With DFT (r2SCAN), we obtain for Pt3In5Sn (space group C2/c) a mean Pt Bader volume of 25.6 Å^3, a mean In Bader volume of 19.8 Å^3 and a mean Sn Bader volume of 21.4 Å^3.
With DFT (r2SCAN), we obtain for the praseodymium palladium sulfide PrPd₃S₄ (space group Pm3̄n) a bare intraband plasma frequency ħω_p of 2.45 eV, a lowest-energy plasmon of 18.76 eV, a solar absorptance of an opaque sample of 62 %, a luminous transmittance of a 10 nm thick film of 37 % and a ⟨ε_2^inter⟩ (800–2500 nm) of 7.4.